Computed values

orthorhombic La$_2$PtAgZn$_4$ [Amm2] / HSE / formation enthalpy -0.6 eV atom⁻¹
tetragonal ZnAg$_3$Zr$_4$Bi$_4$ [I4mm] / HSE / formation enthalpy -0.2 eV atom⁻¹
monoclinic Ca$_2$In$_3$GaTe$_8$ [Pm] / HSE / theoretical minimum vertical band gap 1.752 eV
rhombohedral Mg$_3$Nb$_2$O$_8$ [R$\bar{3}$m], on the lattice of Mg3V2O8 / TASK / theoretical E$_g$ 5.3 eV